1. Ca₅Si₄B₃₀ [Pmma, No. 51]: r2SCAN crystal density 2.42 g cm⁻³, formation energy with respect to competing phases 31 meV atom⁻¹, cohesive energy of the solid 5.90 eV/atom, N(EF) 0.02 per eV per atom
2. AgNi4O8 [I4/m]: r2SCAN crystal density 6.23 g cm⁻³, formation energy with respect to competing phases -16 meV atom⁻¹, cohesive energy of the solid 4.29 eV/atom, N(EF) 0.35 per eV per atom
3. Zr₅Si₃O [P6₃/mcm, No. 193]: r2SCAN crystal density 6.10 g cm⁻³, formation energy with respect to competing phases 7 meV atom⁻¹, cohesive energy of the solid 6.42 eV/atom, N(EF) 0.45 per eV per atom
4. (010)-oriented KTi₂O₄ surface [Pmmn, No. 59]: PET-MAD, on structures that it relaxed and DFT didn't (remark: on (010), next to K and Ti) H₂ dissociation barrier starting from the gas-phase molecule, with energies and relaxed structures from a machine-learned interatomic potential 1.78 eV, energy barrier for H₂(ads) dissociation from a machine learning force field (MLFF), with structures optimised by the same model 1.91 eV, MLIP transition-state energy for H₂ dissociation on MLIP-relaxed structures 1.78 eV, dissociative adsorption energy of H₂ with fragments on neighboring sites, relaxed and evaluated with a machine-learned potential 1.15 eV
5. MoS3 [P21/m], (11-1) surface: r²SCAN+rVV10 (remark: perhaps lowered by a distortion) surface energy σ 0.12 J/m^2
6. Hf₂ZrTa₂FeOs₆Ir₃Al₅ [P1, No. 1]: r2SCAN incompressibility 251 GPa
7. Sc4Zr3Pt8 [Pm-3m], (321) surface: r2SCAN surface energy σ 1.33 J/m^2
8. Ti₂NbCd₂N₂ [R3m, No. 160]: r2SCAN incompressibility 144 GPa
9. NaTi₂W₄Bi₂ [I4/mmm, No. 139]: r2SCAN average volume per atom 19.6 Å3/atom
10. Ni₃Ir₂Be₄Si₂ [Immm, No. 71]: a learned potential, on a structure that the potential relaxed and DFT didn't volume after relaxation with a machine-learning interatomic potential instead of DFT 10.69 Å3/atom, MLIP formation energy (MLIP-relaxed structure, no DFT relaxation) -0.490 eV/atom, MLIP energy above competing phases (MLIP-relaxed structure, no DFT relaxation) 84 meV atom⁻¹
11. Li2MnO2 [Ibca]: r²SCAN+U shear modulus G 48 GPa, Young's modulus of elasticity 122 GPa
12. KSr2Hf2TiON5 [P4/nmm]: HSE06 calculated smallest valence-to-conduction band separation at the same k-point 2.10 eV